First-principles data

| crystal | space group | theory | computed minimum direct energy gap [eV] |
|---|---|---|---|
| YFBr2 | P63/mmc | vdW-DF3-opt1 | 3.613 |